Calculated properties

Calculations on aluminum-site lithium paired with aluminum-site beryllium (LiAl–BeAl) in w-AlN (charge -1, spin 1, about C1 symmetry, nucleus: Al with 4 N at 1.87 to 1.91 Å, 4.64 Å from the atom with the most spin) with HSE06 hybrid DFT yield an aluminum-27 nuclear quadrupole coupling eQV_zz/h of 5.03 MHz, an EFG asymmetry parameter η of 0.43, a local spin population from Voronoi analysis of -0.003 electrons, a s-orbital spin population in the atom's PAW sphere of -0.003 electrons, a p-orbital spin population in the atom's PAW sphere of -0.005 electrons and a d-orbital spin population in the atom's PAW sphere of 0.003 electrons.